With DFT-r2SCAN, we obtain for an O atom (bonded to 1 In and 2 Zn; 1.84 Å from the defect) at interstitial H (charge +1; as a hydroxyl; nearest metals Zn at 2.4 Å, Zn at 2.6 Å, Zn at 2.6 Å, Zn at 2.8 Å and Zn at 2.9 Å) in amorphous In-Zn-O with In:Zn = 1:5 (remark: such values missed their lab check; a learned potential made the glass; includes a lasting rearrangement of the glass; the sign means little, as η is near 1) an oxygen-17 quadrupolar coupling C_Q of 3.25 MHz and a quadrupolar asymmetry parameter ηQ of 0.99.
With DFT-HSE06, we obtain for Ge on Ga's site next to Zn on Ga's site in beta-Ga2O3 in C2/m (charge +1, spin 1/2, on the Ga site with 4 O at a mean 1.84 Å and the Ga site with 4 O at a mean 1.84 Å, about C1 symmetry, nucleus: O with 2 Ga at 1.91 to 2.03 Å and 1 Zn at 2.01 Å, with the most spin) a ¹⁷O A-tensor eigenvalue of smallest magnitude of 41.8 MHz, a ¹⁷O HFC principal value Aii (second largest in magnitude) of 42.5 MHz, a largest-magnitude principal value of the ¹⁷O hyperfine tensor of -293 MHz and a core-polarisation term of the isotropic ¹⁷O HFCC of 96.1 MHz.